| formula | space group | system | theory | result |
|---|---|---|---|---|
| ordered InAs0.75Sb0.25 | R3m, No. 160 | -1.5% biaxial strain in the (0001) plane, other dimensions held | N12 | strain energy per atom 5.389 meV atom⁻¹; avg. in-plane stress (+ = tension) -1.943 GPa |
| beta-platinum dioxide | - | -4.5% uniaxial strain along [001], other dimensions held | DFT (PBEsol) | strain energy per atom 33.88 meV atom⁻¹; uniaxial stress (tension positive) -22.16 GPa |